Calculated properties

Compound  Space group  System  Functional  Remark  Result
RbK3Au2Sb2  No. 6  neutral vacancy on the Sb sublattice (10-fold site), 32-atom cell, from the pure elements  PBEsol  doubtful  formation enthalpy 2.50 eV
CsC2N5  No. 15  (001) face, 12.0 Å film  SevenNet-0+D3(BJ) (machine-learned potential)  -  surface energy σ 0.12 J/m2
FeCo3Ga2  No. 123  (110) face, 8.0 Å film  r2SCAN  -  vacuum work function 4.74 eV
Mg2Cd3SeTe4  No. 160  (11-20) face, 4.5 Å film  r2SCAN  -  surface energy σ 0.27 J/m2
Mn4CoCu7Al4  P-43m  -  PBEsol  -  magnetic moment per atom 0.88 μ_B/atom
Ag2CuAl2  No. 44  (010) face, 3.8 Å film  r2SCAN+SOC  doubtful  mean density of states in a window of roughly ±0.2 eV centred on E_F 0.331 states/eV per atom
InGaAlN3  Cc  -  LDA  doubtful: it includes the strain energy of another functional's geometry  E_form -0.92 eV per atom
TiIrGe  No. 187  -  WC  -  mean density of states in a window of roughly ±0.2 eV centred on E_F 0.680 states/eV per atom; mean Fermi velocity ⟨v_F⟩ 4.149 10⁵ m/s
TaW3S5Te3  No. 6  -  HSE06  -  mean density of states in a window of roughly ±0.4 eV centred on E_F 0.317 states/eV per atom
Pb3Zn2S2Te3  No. 8  neutral Pb-on-Te antisite defect (site 3 of 3), 30-atom cell  HSE06  -  theoretical width of the largest electronic gap close to E_F 0.773 eV; theoretical ε(lowest unoccupied) − ε(highest occupied) 0.773 eV
ZrAl8B18  C2/m  close pair  MS-B86bl  -  mean density of states in a window of roughly ±0.4 eV centred on E_F 0.132 states/eV per atom
hexagonal zirconium(II) oxide  -  substitutional Pt impurity at the Zr site (3-fold site), 16.7% Pt  r2SCAN  -  mean density of states in a window of roughly ±0.4 eV centred on E_F 0.336 states/eV per atom
Nb14MoRh  No. 123  neutral vacancy on the Nb sublattice (site 2 of 5), 32-atom cell  r2SCAN  -  avg. 1NN radial relaxation around the defect (+ outward, − inward) -0.088 Å; greatest distance moved by any host atom 0.091 Å
Pb6SSe4Te  No. 1  neutral Li interstitial, 36-atom cell, from the pure elements  r2SCAN  doubtful  formation enthalpy -0.54 eV
Ba2Mg6Ga3  No. 157  substitutional Pb impurity at the Ga site, 1 in 9  v2-sregTM  -  mean density of states in a window of roughly ±0.4 eV centred on E_F 0.643 states/eV per atom
α-rubidium azide  No. 140  substitutional Na impurity at the Rb site, 1 in 8  evGW0@PBEsol  -  theoretical width of the largest electronic gap close to E_F 7.226 eV; theoretical ε(lowest unoccupied) − ε(highest occupied) 7.226 eV
ScIn2Al2N5  Cm  -  PBEsol  -  E_form -0.87 eV per atom
CuGe2P3  No. 44  neutral O interstitial, 30-atom cell  LDA  -  mean density of states in a window of roughly ±0.4 eV centred on E_F 0.115 states/eV per atom
Cu3NiTe4  No. 215  -  PBEsol  -  bulk modulus B_0 33 GPa
HfPt2Ni  P4/mmm  Au substituting for Ni, 25% Au  r2SCAN  -  mean density of states in a window of roughly ±0.4 eV centred on E_F 0.463 states/eV per atom
CsK2CdF5  No. 71  neutral vacancy on the Cd sublattice, 36-atom cell, from the pure elements  HSE06  doubtful: it includes the strain energy of another functional's geometry  formation enthalpy 9.29 eV
MgZn2O3  Cc  -  PBEsol  -  E_form -1.86 eV per atom
SnPS3  No. 14  substitutional Se impurity at the P site, 1 in 8  HSE06  -  net magnetic moment of the simulation cell (spin only) 1 μB; maximum local spin moment 0.365 μB
TaRh2Ga  No. 123  -  HSE03+SOC  -  mean density of states in a window of roughly ±0.2 eV centred on E_F 0.405 states/eV per atom; mean Fermi velocity ⟨v_F⟩ 6.920 10⁵ m/s
RuCo5Al6  C2/m  Ir substituting for Co (site 1 of 3), 1 in 15  PBEsol  -  substitutional energy -0.60 eV
Sc5In3N8  No. 10  neutral vacancy on the N sublattice (site 2 of 4), 32-atom cell  r2SCAN+D3(BJ)-ATM  -  theoretical width of the largest electronic gap close to E_F 0.915 eV; theoretical ε(lowest unoccupied) − ε(highest occupied) 0.000 eV
InGa4Bi  No. 191  (11-20) face, 7.1 Å film  PET-OMat-S (machine-learned potential)  -  surface energy σ 0.32 J/m2
Ca2Ir3ZnGa4  No. 115  -  PBEsol  -  mean density of states in a window of roughly ±0.4 eV centred on E_F 0.457 states/eV per atom
Ba2Sc2O5  No. 55  -  r2SCAN+D3(BJ)-ATM  -  theoretical width of the largest electronic gap close to E_F 3.156 eV; theoretical ε(lowest unoccupied) − ε(highest occupied) 3.156 eV
Ni3Se4O10Cl2  No. 12  neutral vacancy on the O sublattice (site 1 of 3), 38-atom cell  r2SCANh  not the ground state  theoretical width of the largest electronic gap close to E_F 2.518 eV; theoretical ε(lowest unoccupied) − ε(highest occupied) 2.518 eV; net magnetic moment of the simulation cell (spin only) 12 μB; maximum local spin moment 1.725 μB
Y3InN2  No. 194  neutral Y-on-In antisite defect, 36-atom cell  r2SCAN  -  mean density of states in a window of roughly ±0.4 eV centred on E_F 0.459 states/eV per atom
Zn3SSe2  No. 9  -  PBEsol  -  E_form -0.72 eV per atom